{"formula": "a-In2O3", "case": "O atom (bonded to 4 In; 3.90 Å from the defect) at an O vacancy holding one H (charge -1; as H on metal; the missing O was bonded to 3 In; nearest metals In at 1.4 Å, In at 1.9 Å, In at 2.3 Å, In at 3.1 Å and In at 3.8 Å)", "xc": "LAK on r2SCAN geometries", "remark": "such values missed their lab check; a learned potential made the glass; metals trap two of the electrons, and in HSE06 such forms are almost never as stable as charge +1", "quadrupole coupling C_Q of ¹⁷O [MHz]": 2.39}
{"formula": "a-InGaZnO4 at a low density of 5.24 g/cm³", "case": "O atom (bonded to 3 Ga at 1.84 to 1.93 Å), non-defective cell, melt-quench realization 3", "xc": "LAK on r2SCAN geometries", "remark": "such values missed their lab check; a learned potential made the glass", "quadrupole coupling C_Q of ¹⁷O [MHz]": 5.45}
{"formula": "amorphous ternary oxide containing indium and zinc in a mole ratio of 1 to 2", "case": "O atom (bonded to 3 Zn; 3.77 Å from the defect) at interstitial H (charge -1; as a hydroxyl; nearest metals Zn at 2.5 Å, Zn at 2.5 Å, In at 2.5 Å, Zn at 2.6 Å and Zn at 2.8 Å)", "xc": "HSE06 on r2SCAN geometries", "remark": "such values missed their lab check; a learned potential made the glass; metals trap two of the electrons, and in HSE06 such forms are almost never as stable as charge +1; the sign means little, as η is near 1", "quadrupole coupling C_Q of ¹⁷O [MHz]": 3.16}
{"formula": "amorphous In-Ga-Zn-O (In:Ga:Zn = 1:2:1)", "case": "O atom (bonded to 1 In, 1 Ga and 2 Zn at 1.89 to 2.11 Å), non-defective cell, melt-quench realization 1", "xc": "LAK on r2SCAN geometries", "remark": "such values missed their lab check; a learned potential made the glass", "quadrupole coupling C_Q of ¹⁷O [MHz]": 1.58}
{"formula": "amorphous In-Ga-Zn-O (In:Ga:Zn = 3:1:2)", "case": "O atom (bonded to 3 In at 2.09 to 2.18 Å), non-defective cell, melt-quench realization 5", "xc": "HSE06 on r2SCAN geometries", "remark": "such values missed their lab check; a learned potential made the glass", "quadrupole coupling C_Q of ¹⁷O [MHz]": 3.52}
{"formula": "amorphous In-Ga-Zn-O (In:Ga:Zn = 2:1:1)", "case": "O atom (bonded to 2 In and 2 Zn; 3.03 Å from the defect) at an O vacancy (charge 0; the missing O was bonded to 2 In and 1 Ga; nearest metals Ga at 1.6 Å, In at 1.9 Å, In at 2.6 Å, Zn at 2.7 Å and Zn at 2.9 Å)", "xc": "HSE06 on r2SCAN geometries", "remark": "such values missed their lab check; a learned potential made the glass", "quadrupole coupling C_Q of ¹⁷O [MHz]": 1.93}
{"formula": "amorphous ternary oxide containing indium and zinc in a mole ratio of 2 to 1", "case": "O atom (bonded to 2 In and 1 Zn; 3.16 Å from the defect) at an O vacancy holding one H (charge +1; as H on metal; the missing O was bonded to 3 In; nearest metals In at 1.8 Å, In at 2.1 Å, In at 3.5 Å, In at 3.6 Å and In at 3.6 Å)", "xc": "DFT (r2SCAN)", "remark": "such values missed their lab check; a learned potential made the glass; includes a lasting rearrangement of the glass", "quadrupole coupling C_Q of ¹⁷O [MHz]": 4.66, "field-gradient asymmetry η": 0.76}
{"formula": "amorphous ternary oxide containing gallium and zinc in a mole ratio of 1 to 5", "case": "O atom (bonded to 4 Zn; 3.32 Å from the defect) at an O vacancy (charge +2; the missing O was bonded to 4 Zn; nearest metals Zn at 2.3 Å, Zn at 2.7 Å, Zn at 2.8 Å, Zn at 3.4 Å and Zn at 3.7 Å)", "xc": "DFT (r2SCAN)", "remark": "such values missed their lab check; a learned potential made the glass", "quadrupole coupling C_Q of ¹⁷O [MHz]": 2.19, "field-gradient asymmetry η": 0.78}
{"formula": "amorphous In-Ga-Zn-O (In:Ga:Zn = 10:1:1)", "case": "O atom (bonded to 3 In and 1 Ga; 3.03 Å from the defect) at interstitial H (charge -1; as H on metal; nearest metals In at 1.9 Å, In at 2.2 Å, In at 2.6 Å, In at 3.2 Å and In at 3.3 Å)", "xc": "HSE06 on r2SCAN geometries", "remark": "such values missed their lab check; a learned potential made the glass; usually not the lowest form at this charge; the sign means little, as η is near 1", "quadrupole coupling C_Q of ¹⁷O [MHz]": 2.50}
{"formula": "amorphous In-Ga-Zn-O (In:Ga:Zn = 1:1:2)", "case": "O atom (bonded to 4 Zn; 3.33 Å from the defect) at an O vacancy holding one H (charge -1; as H on metal; the missing O was bonded to 1 Ga and 2 Zn; nearest metals Zn at 1.6 Å, Zn at 1.9 Å, Ga at 2.0 Å, Zn at 2.9 Å and Ga at 3.3 Å)", "xc": "LAK on r2SCAN geometries", "remark": "such values missed their lab check; a learned potential made the glass; it may ionize in a larger cell; metals trap two of the electrons, and in HSE06 such forms are almost never as stable as charge +1", "quadrupole coupling C_Q of ¹⁷O [MHz]": 1.07}
{"formula": "amorphous In-Ga-Zn-O (In:Ga:Zn = 1:3:2)", "case": "O atom (bonded to 2 Ga and 1 Zn; 3.02 Å from the defect) at an O vacancy (charge +2; the missing O was bonded to 2 Ga and 1 Zn; nearest metals Ga at 2.3 Å, Zn at 2.7 Å, Ga at 3.2 Å, Ga at 3.4 Å and Zn at 3.5 Å)", "xc": "DFT (r2SCAN)", "remark": "such values missed their lab check; a learned potential made the glass", "quadrupole coupling C_Q of ¹⁷O [MHz]": 4.80, "field-gradient asymmetry η": 0.74}
{"formula": "amorphous In-Ga-Zn oxide (In:Ga:Zn = 4:1:1)", "case": "O atom (bonded to 3 In and 1 Zn at 2.03 to 2.33 Å), defect-free, quenched sample 4", "xc": "DFT (r2SCAN)", "remark": "such values missed their lab check; a learned potential made the glass", "quadrupole coupling C_Q of ¹⁷O [MHz]": 1.92, "field-gradient asymmetry η": 0.39}
{"formula": "amorphous In-Ga-Zn-O (In:Ga:Zn = 2:1:3)", "case": "O atom (bonded to 2 In, 1 Ga and 1 Zn; 2.63 Å from the defect) at interstitial H (charge -1; as H on metal; nearest metals Zn at 1.6 Å, Zn at 1.9 Å, Zn at 2.8 Å, Zn at 3.0 Å and In at 3.1 Å)", "xc": "DFT (r2SCAN)", "remark": "such values missed their lab check; a learned potential made the glass; the structure isn't a minimum in HSE06; usually not the lowest form at this charge", "quadrupole coupling C_Q of ¹⁷O [MHz]": 3.05, "field-gradient asymmetry η": 0.30}
{"formula": "amorphous ternary oxide containing indium and zinc in a mole ratio of 1 to 3", "case": "O atom (bonded to 2 In and 2 Zn; 3.54 Å from the defect) at an O vacancy holding one H (charge +1; as H on metal; the missing O was bonded to 1 In and 3 Zn; nearest metals Zn at 1.9 Å, Zn at 1.9 Å, Zn at 2.5 Å, In at 2.7 Å and In at 3.3 Å)", "xc": "LAK on r2SCAN geometries", "remark": "such values missed their lab check; a learned potential made the glass; the structure isn't a minimum in HSE06", "quadrupole coupling C_Q of ¹⁷O [MHz]": -0.89}
{"formula": "amorphous ternary oxide containing indium and gallium in a mole ratio of 1 to 5", "case": "O atom (bonded to 4 Ga; 3.84 Å from the defect) at interstitial H (charge +1; as a hydroxyl; nearest metals Ga at 2.4 Å, Ga at 2.5 Å, In at 2.7 Å, Ga at 2.8 Å and Ga at 3.0 Å)", "xc": "DFT (r2SCAN)", "remark": "such values missed their lab check; a learned potential made the glass", "quadrupole coupling C_Q of ¹⁷O [MHz]": 3.11, "field-gradient asymmetry η": 0.83}
{"formula": "amorphous In-Ga-Zn-O (In:Ga:Zn = 1:1:4)", "case": "O atom (bonded to 2 Ga and 1 Zn; 3.87 Å from the defect) at an O vacancy (charge +2; the missing O was bonded to 1 In, 1 Ga and 2 Zn; nearest metals Zn at 1.7 Å, Zn at 2.1 Å, Ga at 2.3 Å, In at 2.7 Å and Zn at 3.1 Å)", "xc": "LAK on r2SCAN geometries", "remark": "such values missed their lab check; a learned potential made the glass", "quadrupole coupling C_Q of ¹⁷O [MHz]": 5.27}
{"formula": "amorphous In-Ga-Zn oxide (In:Ga:Zn = 2:3:1)", "case": "O atom (neighbours Ga at 1.87 Å (which has 4 O), Ga at 1.96 Å (4 O), In at 2.18 Å (5 O); 2.03 Å from the defect) at an O vacancy holding one H (charge +1; as H on metal; the missing O was bonded to 1 In, 2 Ga and 1 Zn; nearest metals Ga at 2.0 Å, Ga at 2.2 Å, Zn at 2.2 Å, In at 2.6 Å and Ga at 2.9 Å)", "xc": "DFT (r2SCAN)", "remark": "such values missed their lab check; a learned potential made the glass; includes a lasting rearrangement of the glass", "quadrupole coupling C_Q of ¹⁷O [MHz]": 5.87, "field-gradient asymmetry η": 0.24}
{"formula": "amorphous In-Ga-Zn-O (In:Ga:Zn = 3:1:1)", "case": "O atom (bonded to 3 In; 3.20 Å from the defect) at interstitial H (charge -1; as a hydroxyl; nearest metals Ga at 2.3 Å, In at 2.5 Å, In at 2.5 Å, In at 2.8 Å and Ga at 2.9 Å)", "xc": "HSE06 on r2SCAN geometries", "remark": "such values missed their lab check; a learned potential made the glass; it may ionize in a larger cell; metals trap two of the electrons, and in HSE06 such forms are almost never as stable as charge +1; includes a lasting rearrangement of the glass", "quadrupole coupling C_Q of ¹⁷O [MHz]": 5.76}
{"formula": "amorphous Ga2O3", "case": "O atom (bonded to 3 Ga; 2.94 Å from the defect) at an O vacancy (charge 0; the missing O was bonded to 3 Ga; nearest metals Ga at 1.5 Å, Ga at 1.7 Å, Ga at 2.2 Å, Ga at 3.3 Å and Ga at 3.5 Å)", "xc": "HSE06 on r2SCAN geometries", "remark": "such values missed their lab check; a learned potential made the glass", "quadrupole coupling C_Q of ¹⁷O [MHz]": 5.28}
{"formula": "amorphous In-Ga-Zn-O (In:Ga:Zn = 2:2:1)", "case": "O atom (bonded to 2 In and 1 Ga at 1.91 to 2.11 Å), non-defective cell, melt-quench realization 6", "xc": "DFT (r2SCAN)", "remark": "such values missed their lab check; a learned potential made the glass", "quadrupole coupling C_Q of ¹⁷O [MHz]": 5.19, "field-gradient asymmetry η": 0.52}
{"formula": "amorphous ternary oxide containing indium and gallium in a mole ratio of 1 to 1", "case": "O atom (bonded to 1 In and 2 Ga; 3.25 Å from the defect) at interstitial H (charge +1; as a hydroxyl; nearest metals In at 2.6 Å, In at 2.7 Å, Ga at 2.8 Å, In at 2.8 Å and Ga at 2.9 Å)", "xc": "DFT (r2SCAN)", "remark": "such values missed their lab check; a learned potential made the glass", "quadrupole coupling C_Q of ¹⁷O [MHz]": 5.00, "field-gradient asymmetry η": 0.56}
{"formula": "amorphous In-Ga-Zn-O (In:Ga:Zn = 1:3:6)", "case": "O atom (bonded to 1 Ga and 2 Zn; 3.27 Å from the defect) at an O vacancy (charge 0; the missing O was bonded to 1 Ga and 2 Zn; nearest metals Ga at 1.5 Å, Zn at 1.6 Å, Zn at 2.6 Å, Ga at 2.9 Å and Zn at 3.7 Å)", "xc": "HSE06 on r2SCAN geometries", "remark": "such values missed their lab check; a learned potential made the glass; includes a lasting rearrangement of the glass", "quadrupole coupling C_Q of ¹⁷O [MHz]": 3.94}
{"formula": "amorphous ternary oxide containing gallium and zinc in a mole ratio of 1 to 1", "case": "O atom (bonded to 3 Ga at 1.85 to 2.01 Å), non-defective cell, melt-quench realization 2", "xc": "LAK on r2SCAN geometries", "remark": "such values missed their lab check; a learned potential made the glass", "quadrupole coupling C_Q of ¹⁷O [MHz]": 5.82}
{"formula": "amorphous In-Ga-Zn-O (In:Ga:Zn = 5:1:3)", "case": "O atom (bonded to 1 In and 3 Zn at 1.97 to 2.18 Å), non-defective cell, melt-quench realization 3", "xc": "HSE06 on r2SCAN geometries", "remark": "such values missed their lab check; a learned potential made the glass", "quadrupole coupling C_Q of ¹⁷O [MHz]": -4.45}